{"formula": "Ba2SrHf2O7", "sg": "I4/mmm", "case": "Ca-for-Ba substitution, 1 in 4", "xc": "GW (G₀W₀@r²SCAN)", "calculated largest Eg near the Fermi energy [eV]": 5.500, "calculated energy gap between occupied and unoccupied states [eV]": 5.500}